RuFeIn2 [P4/mmm], at 6 GPa
functional: PW91
remark: doubtful
net magnetization: 0.49 μ_B/atom

orthorhombic NiSiTi, biaxial ε∥ = -1%, (010) plane
functional: SevenNet-l3i5 (machine-learned potential)
E_strained − E_unstrained: 1.530 meV per atom
mean biaxial stress (tension positive): -1.887 GPa

La4HfZr2O12 [R-3]
functional: PBE
computed Eg (direct): 4.067 eV

SrCeCuO4 [I4mm]
functional: PBE
volume per atom: 13.4 Å³/atom